{"formula": "N at the Σ3 (111)[1-10] symmetric tilt grain boundary (coherent twin) in fcc Rh", "case": "interstitial, 1.33 solute atoms per nm²", "xc": "r²SCAN", "remark": "the solute's site lies off the boundary plane", "nearest-neighbour N–Rh spacing (minimum) [Å]": 2.00, "net Bader charge of the N solute atom [e]": -0.91, "extra boundary-normal displacement of the grains compared with the clean boundary (positive = expansion) [Å]": 0.06}